dried amorphous SiO2, with strained, exposed Si and 1.4 free OH per nm², reaction Si2H6 → SiH2(SiH3)* + H* (opening one of the surface's Si-O bonds), 1.45 nm² cell by optB88-vdW//r2SCAN+rVV10 (remark: r2SCAN+rVV10 missed its lab check on barriers; one patch of a glass that a learned potential made; the slab has a lower form) => transition-state energy relative to the separated reactants -0.23 eV